First-principles data

layered hexagonal (held flat) Al0.67Sc0.33N with In on 16.7% of the cation sites, stress-free, one quasi-random Al24Sc16In8N48 cell by r²SCAN (remark: not checked against measurements) -> energy difference from the wurtzite phase, E − E_wurtzite 133.3 meV per formula unit
clean tungsten (110) surface, reaction Hf(NMe2)4 → C8H23HfN4* + H* (by C-H scission; Hf(NMe2)4 = tetrakis(dimethylamido)hafnium) at a full inhibitor layer of p-toluidine (bound by toluidine → C7H8N* + ½ H2; 2.0 per nm²), less one molecule per cell,, 1.48 nm² slab cell, gas phase at 10 Pa by transition-state theory on r2SCAN+rVV10 (remark: not checked against measurements; with estimated vibrations) -> kB T² d ln k/dT for the reaction from the adsorbed state at 250 °C 0.36 eV, log10 of the forward prefactor in s⁻¹ at 250 °C, with the adsorbed state as the initial state 13.1, log10 of the forward rate constant from the adsorbed state (s⁻¹) at 250 °C 9.7, log10 of the backward rate constant (s⁻¹) at 250 °C -1.3, log10 of the reaction probability per surface collision at 250 °C -2.1
Cl-loss channel forming SiCl(OSiH3)⁻ in DEA to gaseous SiCl2(OSiH3) by CCSD(T)//ωB97X-D3(BJ) (remark: not checked against measurements) -> reaction threshold energy from thermochemistry at 0 K 2.05 eV
N-MoCl4* on AlN(0001) (surface Al terminated by 75% NH2 and 25% NH3), formed by reaction of MoCl5 with N-H* and elimination of HCl, H2 adsorbed, 1.00 nm² surface unit cell by HSE06-D3(BJ)//r2SCAN+rVV10 (remark: not checked against measurements; the polar slab has an unscreened field; the precursor's own reaction is doubtful) -> E_ads of the molecule (negative = bound) -0.02 eV
chlorine transfer from adsorbed TaCl2 to the N-terminated ε-TaN(10-11) surface to form adsorbed TaCl by harmonic transition-state theory on optB88-vdW//rev-vdW-DF2 (remark: the same calculation in rev-vdW-DF2 missed its lab check on barriers) -> log10 k_fwd (s⁻¹) at 200 °C 10.6, log10 k_fwd (s⁻¹) at 300 °C 11.0, log10 k_fwd (s⁻¹) at 400 °C 11.2, common logarithm of the rate constant of the back reaction in s⁻¹ per site, at 300 °C and unit coverages 7.9
amorphous SiO2 with 4.1 OH per nm², inhibitor layer of pyridine (bound by pyridine → pyridine*), 1.45 nm² cell, 0.7 molecules per nm² by transition-state theory on optB88-vdW//r2SCAN+rVV10 (remark: r2SCAN+rVV10 missed its lab check on layers' densities and losses; one patch of a glass that a learned potential made; the slab has a lower form; this layer may not form) -> log10[k_des,mol (s⁻¹)] at 150 °C 2.0, log10[k_des,mol (s⁻¹)] at 250 °C 4.9, log10[k_des,mol (s⁻¹)] at 350 °C 6.8, log10[k_des,mol (s⁻¹)] at 450 °C 8.1
an N dangling bond (backed by two Si) near the interface of nitrided SiO2 on Si(110), 0.3 Å into the amorphous SiO2 from interface 2, total charge +1, reaction: N-H → bare N + H in a nearby bond by HISS + transition-state theory with a kT/h prefactor (remark: one path at one site in one model; a carrier stays in the bands, so the reacting atoms have another charge; not checked against measurements) -> log₁₀ of the forward reaction rate (s⁻¹) including zero-point energy at 125 °C -28.9, log₁₀ of the forward reaction rate (s⁻¹) including zero-point energy at 400 °C -11.6, common logarithm of the zero-point-corrected back-reaction rate in s⁻¹ at 125 °C -1.0, common logarithm of the zero-point-corrected back-reaction rate in s⁻¹ at 400 °C 4.9
gas-phase reaction Hf(MeCp)2(CH3)2 + HOSiH2OSiH2OH → Hf(OSiH2OSiH2OH)(MeCp)(CH3)2 + MeCpH, second reactant: a molecular model of a pair of neighbouring silanols; surface modeled: silica; MeCpH: 1-methylcyclopentadiene by transition-state theory with Eckart tunneling on ωB97M-V//ωB97X-D3(BJ) (remark: not checked against measurements; a proton relay through the neighboring OH wasn't searched, and can be far lower; another of the model's groups binds in the highest saddle, which may lie too low; part of the path wasn't followed, so the barrier may be higher) -> log10 of the bimolecular rate constant in cm³/(molecule·s) at 100 °C (high-pressure limit) -24.3, log10 of the bimolecular rate constant in cm³/(molecule·s) at 200 °C (high-pressure limit) -22.8, log10 of the bimolecular rate constant in cm³/(molecule·s) at 300 °C (high-pressure limit) -21.9, log10 of the bimolecular rate constant in cm³/(molecule·s) at 400 °C (high-pressure limit) -21.1
a-Si3N4 surface at coverages of 4.3 nm⁻² for NH2 and 4.3 nm⁻² for NH, C atom (in C2H4; bonded to 2 H and C, and to N of the surface) of reacted C2H4 (inserted into a surface Si-N bond), adsorbed at a surface density of 0.86 × 10¹⁴ per cm² by r2SCAN ΔSCF on r2SCAN+rVV10 geometries (remark: its lab check passed, but had no case like this; one small patch, and a learned potential made the glass; the surface is metastable, as it has a lower form; other products may be lower) -> C 1s core ionization energy (relative to the vacuum level of the surface with no adsorbate, calibrated using one experimental peak) 289.04 eV
clean copper (111) surface, tetrakis(dimethylamido)zirconium adsorbed, 0.88 nm² surface unit cell by optB88-vdW//r2SCAN+rVV10 (remark: not checked against measurements; crowded by its periodic images) -> E_ads of the molecule (negative = bound) -1.67 eV
the reaction CH2CHC(C)O* + O* → CHCHC(C)O* + OH* on Ru(10-15) by harmonic transition-state theory on RPBE//rev-vdW-DF2 -> log10 of the forward rate coefficient in s⁻¹ per surface site at 200 °C, for unit coverages of the reactants -7.1, log10 of the forward rate coefficient in s⁻¹ per surface site at 300 °C, for unit coverages of the reactants -3.6, log10 of the forward rate coefficient in s⁻¹ per surface site at 400 °C, for unit coverages of the reactants -1.2, common logarithm of the rate constant of the back reaction in s⁻¹ per site, at 300 °C and unit coverages 1.5
the gas-phase dissociative electron attachment e⁻ + VEtCl3 → VEtCl2⁻ (rearranged) + Cl by B2GP-PLYP-D3(BJ)//ωB97X-D3(BJ) (remark: not checked against measurements; spin-contaminated) -> reaction threshold energy from thermochemistry at 0 K 1.34 eV
short-circuited Mo(110)/Pca2_1-Hf0.5Zr0.5O2(001)/Mo(110) heterostructure, 8 cation planes thick, ordered alloy, bcc Mo strained to fit the film, abrupt single-domain model, polarization counted from cubic fluorite, with 1/2 O removed and 1/2 N added for each outermost cation at its top interface, at the bottom electrode by PBEsol with a finer k-mesh on r2SCAN+rVV10 geometries (remark: the same calculation in r2SCAN+rVV10 missed its lab check; includes any change in the interface's bonding) -> electron barrier with polarization pointing away from the electrode minus that with it pointing toward the electrode 0.19 eV
H/Si(110) at a coverage of one H on every top-layer Si atom, etch step (*Si)(*SiH)2SiF + HF(g) + HF(g) → (*SiH)2SiF2 + *SiH + HF(g) (HF breaking the Si-Si back bond, with a second HF as the proton's relay), 1.25 nm² supercell by r2SCAN+rVV10 (remark: this method missed its lab check on barriers) -> E_act (adsorbed reactants → TS) 1.85 eV, E(TS) − E(separated reactants) 1.12 eV, reverse activation energy from an intermediate 2.41 eV
solid Sn(StBu)4, molecular crystal in the P-421c structure, primitive cell of 2 formula units by PBE0-D4//rev-vdW-DF2 (remark: the same calculation in rev-vdW-DF2 missed its lab check on differences between like compounds; melting and decomposition are ignored; this method overstates metal-organics' vapor pressures, on average over tenfold) -> base-10 logarithm of the vapor pressure in Pa at 25 °C -2.5, base-10 logarithm of the vapor pressure in Pa at 150 °C 3.4, base-10 logarithm of the vapor pressure in Pa at 200 °C 4.8, base-10 logarithm of the vapor pressure in Pa at 250 °C 6.0, T_sub at a vapor pressure of 1 Torr 388 K
BN in #216, Na(B) defect, charge state -2 by PBEsol (partly with r2SCAN force constants) + T-matrix (remark: not checked against measurements; the defect's scattering is probably a little low; a weak resonance can come from the cell's size) -> ν_res for phonon scattering 7.5 THz
polar orthorhombic ZrO2, Na(Zr) defect by G₀W₀@r2SCAN + r2SCAN relaxation energies (remark: the host's gap may be too narrow; the carriers probably lie mostly on the host's atoms; a doubtful quasiparticle; not converged with the cell's size; not checked against measurements) -> (−1/0) CTL above the VBM 0.60 eV
superlattice of alternating (111) layers of perovskite SrTiO3 and SrZrO3, 1:3 cation layers per repeat, no external stress by PBEsol (remark: not checked against measurements) -> excess energy over a mechanical mixture of 0.25 perovskite SrTiO3 and 0.75 perovskite SrZrO3 56.6 meV per formula unit
nitrogen substituting for oxygen in amorphous indium gallium oxide with In:Ga = 3:1, charge -1, as a nitride ion, with N bonded to Ga at 2.14 Å, In at 2.17 Å, In at 2.22 Å, In at 2.28 Å, In at 2.56 Å by r²SCAN (remark: a learned potential made the glass) -> largest harmonic vibrational wavenumber with only the defect atoms free to move 561 1/cm, Bader charge on that N atom -1.60 e
La-doped monoclinic Hf0.5Zr0.5O2 (P21/c) with La on 6.25% of cation sites and charge-compensating vacancies on 1.56% of O sites, unstressed, disorder represented by a single Hf15Zr15La2O63 quasirandom cell by r2SCAN+rVV10 -> effective number of nearest neighbors of O 3.4, mean bond length of oxygen atoms 2.141 Å
aqueous-phase [Y(H2O)8]3+, square antiprism, S = 0 by B3LYP-D4/C-PCM with no outer waters -> length of the O–H bond to the most positive H atom 0.971 Å, zero-point vibrational energy (ZPVE) 503.0 kJ/mol, coordination number of Y 8
reaction Al(Me-amd)(CH3)2* → Al(Me-amd)(CH3)* + CH3* on Al-terminated θ-CuAl2(001), Me-amd: N,N'-dimethylacetamidinate by optB88-vdW//rev-vdW-DF2 (remark: the same calculation in rev-vdW-DF2 missed its lab check; no saddle, as the path falls straight to the products) -> proposed-path barrier height above the adsorbed initial state 0.40 eV, maximum energy along the proposed reaction path, relative to the gas-phase reactant -1.51 eV
adsorbed N2 on N/Ti-terminated TiN(100) by detailed balance with unit sticking on optB88-vdW//rev-vdW-DF2 (remark: the same calculation in rev-vdW-DF2 missed its lab check on binding energies) -> log10 of the desorption rate constant in s⁻¹ at 200 °C 9.9, log10 of the desorption rate constant in s⁻¹ at 300 °C 10.7, log10 of the desorption rate constant in s⁻¹ at 400 °C 11.3
gas-phase dissociative ionization e⁻ + n-C3F7I → CF2ICF2 + CF3⁺ + 2 e⁻, parent molecule: heptafluoro-1-iodopropane by PBE0-D3(BJ)//ωB97X-D3(BJ) -> reaction threshold energy from thermochemistry at 0 K 12.64 eV
C dangling bond with three Si neighbors and an added F atom near the 4H-SiC(0001)/Al2O3 interface, 1.0 Å inside 4H-SiC from interface 2, Al2O3/4H-SiC on the (000-1) C face by HISS (remark: one site in one model; the site was built around H, so may be tight; a lower structure may be missing; the passivant doesn't stay bonded at the defect; the defect moves or rebonds away from this site; not checked against measurements) -> Eb(F) at constant q = -1 (vs. free F atom, Eb > 0 means bound) 4.86 eV
anatase TiO2 co-doped with 1 Ca and 2 Ta on Ti sites per 8 formula units, most stable ordering identified (P1), optimized at zero stress, undistorted anatase axes labeled so that a ≤ b, single-domain state at 0 K and fixed strain by PBEsol (remark: the same calculation in r2SCAN+rVV10 missed its lab check; the cell is polar, so this may be a frozen ferroelectric's response) -> minimum eigenvalue of the total (electronic + ionic) dielectric tensor 21.1, intermediate principal static relative permittivity 39.7, largest principal static dielectric constant 56.6
an isolated pair of neutral Zn and Xe atoms, lowest electronic state found by scalar-relativistic r2SCAN -> energy gap between the two lowest electronic configurations found at 0.9 Å 0.81 eV
amorphous oxide with a metal composition of In:Ga:Zn = 2:3:1, O atom (bonded to 3 Ga; 3.64 Å from the defect) at an O vacancy holding one H (charge -1; as H on metal; the missing O was bonded to 1 In, 2 Ga and 1 Zn; nearest metals Zn at 1.5 Å, Ga at 1.8 Å, Ga at 2.1 Å, Zn at 2.6 Å and In at 3.6 Å) by r²SCAN (remark: such values missed their lab check; a learned potential made the glass; metals trap two of the electrons, and in HSE06 such forms are almost never as stable as charge +1) -> ¹⁷O NMR quadrupolar coupling parameter C_Q 5.04 MHz, η (EFG) 0.88
the gas-phase ion-pair formation e⁻ + Si(NEtMe)(OMe)2 → Si(OMe)2⁺ + NEtMe⁻ + e⁻ by r2SCAN-D4//ωB97X-D3(BJ) (remark: not checked against measurements) -> reaction threshold energy from thermochemistry at 0 K 9.74 eV
the aqueous cleavage of the Si-O bond of SiF3-OPO(OH)2 (a cluster model of phosphosilicate glass) by F⁻, 3 further explicit waters, etchant at 1 mol/L, associative path by ωB97M-V/SMD//B3LYP-D4 (remark: this method missed its lab check) -> effective activation Gibbs energy at 25 °C (maximum rise above the lowest preceding minimum, reactants and off-path minima included) 37.2 kJ/mol, log10 of the pseudo-first-order Eyring rate constant per bond in s⁻¹ at 25 °C and 1 mol/L etchant 6.3
wurtzite Al0.75Sc0.25N with hafnium substituted on 6.25% of cation sites and a compensating cation-vacancy concentration of 2.08% of cation sites, (0001) film, +1% biaxial strain, one Al32Sc12Hf3N48 SQS by r²SCAN (remark: the same calculation in r2SCAN+rVV10 missed its lab check) -> high-frequency dielectric constant perpendicular to the c axis 4.98, high-frequency dielectric constant parallel to the c axis 5.29
clean InP(110), reaction AsH2C(CH3)3(g) → AsHC(CH3)3* + H* (dissociative adsorption; AsHC(CH3)3 goes to the In atom and H to the P atom) at two bonded surface atoms (bare In and bare P), 1.47 nm² cell by HSE06-D3(BJ)//r2SCAN+rVV10 (remark: its k-points omit Γ, so the gap may be too wide) -> calculated thin-slab band gap including surface states before the reaction 2.37 eV, vacuum-referenced highest occupied level of the unreacted slab -5.83 eV, pre-reaction slab LUMO (vs. vacuum) -3.46 eV, calculated thin-slab band gap with surface states for the activated complex 2.39 eV, calculated E_LUMO − E_HOMO of the thin slab with the products on the surface (surface states counted) 2.39 eV